DFT results

compound & symmetry & system & method & result \\
\hline
Fe1 Sb1 & P6_3/mmc, No. 194 & spins ferromagnetic & BLYP & magnetic moment 0.98 μB/atom \\
Mg2SnO4 & Pbam & - & PW91 & calculated band gap 2.74 eV \\
La2TiO5 & Pnma & +2% biaxial strain in the (010) plane & SevenNet-0 (machine-learned potential) & energy relative to the unstrained cell 6.161 meV/atom; mean in-plane stress, positive in tension 3.074 GPa \\
B1 In1 N4 Sc2 & P3m1, No. 156 & - & DFT (PBE) & lowest optical phonon at the zone centre (negative if imaginary) -339.8 cm⁻¹ \\